DFT results

Compound & Symmetry & Case & Method & Remark & ²⁷Al isotropic hyperfine coupling constant [MHz] & Axial part b of the aluminum-27 hyperfine interaction (A∥ = A$_{iso}$ + 2b) [MHz] \\
\hline
wurtzite aluminum nitride & - & nearest-neighbor $\mathrm{Si_{Al}}$–$\mathrm{Ti_{Al}}$ pair, charge 0, spin 1, about C1 symmetry, nucleus: Al with 4 N at 1.83 to 1.97 Å, 3.14 Å from the atom with the most spin & DD-PBE0 on HSE06 geometries & the isotropic part lacks core polarization & 7.49 & 0.66 \\
alpha-Al2O3 & R-3c & Na on Al's site, charge -1, spin 1/2, about C1 symmetry, nucleus: Al with 6 O at 1.78 to 2.03 Å, 1.96 Å from the atom with the most spin & DFT-HSE06 & the isotropic part lacks core polarization & -14.9 & 0.88 \\